Calculated properties

Calculations on In3Bi3Te5Se (space group Cm) with HSE yield a hole effective mass (harmonic mean over directions) of 0.160 m₀.
Calculations on Ga substituting for Al in Sr2AlO3H (space group I4mm) (1 in 9) with HSE yield a theoretical largest gap near E_F of 5.276 eV and a theoretical ε(lowest unoccupied) − ε(highest occupied) of 5.276 eV.
Calculations on the neutral point defect Te_Hg (site 3 of 5) in CdHg5Se2Te4 (space group Cm) (36-site supercell, all Δμ = 0 relative to the elemental phases) with r²SCAN (remark: doubtful: it includes the strain energy of another functional's geometry) yield a formation energy E_f of 1.70 eV.
Calculations on Y6PSe3S2 (space group C2/m) with PET-OMat-S (machine-learned potential) yield a lowest ω_opt(Γ) (< 0 if imaginary) of 90.92 cm-1.